CuPd2Ta [I4/mmm, No. 139] by PBEsol -> near-Fermi-level density of states (DOS, window half-width ≈ 0.4 eV) 0.505 states/eV per atom